Simulation summary

Within DFT-r2SCAN, hexagonal MnFeGa in P63/mmc, hexagonal is found to have a crystallographic density Dx of 7.57 g cm⁻³.
Within DFT-r2SCAN, NaNd(SO4)2·H2O in P3121 is found to have a crystallographic density Dx of 3.46 g cm⁻³.